Q: What does HSE06 (relaxed in HSE06) + transition-state theory with r2SCAN prefactors give for interstitial H in amorphous InGaZnO4 of low density (4.75 g/cm³) (168-atom sample no. 1) (remark: a learned potential made the glass; the activation energy is too high, to judge by measurements)?
A: The log10 of the defect diffusion coefficient in cm²/s for charge state +1 at 100 °C is -16.0, the log10 of the defect diffusion coefficient in cm²/s for charge state +1 at 200 °C is -13.1, the log10 of the defect diffusion coefficient in cm²/s for charge state +1 at 300 °C is -11.1 and the log10 of the defect diffusion coefficient in cm²/s for charge state +1 at 400 °C is -9.8.

Task: estimate the rev-vdW-DF2//r2SCAN+rVV10 result for the reaction Hf(NEtMe)4 → Hf(NEtMe)3* + NEtMe* (dissociative adsorption) on bare α-quartz SiO2(0001), closed by siloxane bridges (slab model with a 1.44 nm² lateral cell) (remark: not checked against measurements).
Answer: adsorption energy prior to reaction, negative for binding -0.67 eV and reaction energy at the most stable site found, from separated reactants to product 2.21 eV